Task: estimate the DFT-PBE result for ZrV2P12 [C2/c].
Answer: lattice constant a 16.66 Å, lattice constant b 6.062 Å, lattice constant c 11.05 Å and β of the conventional cell 115.6 °

Q: What does SevenNet-l3i5 (machine-learned potential) give for Co6PtNi [P-6m2] (-0.8% uniaxial strain along [0001])?
A: The energy relative to the unstrained cell is 0.797 meV/atom and the uniaxial stress, positive in tension is -2.779 GPa.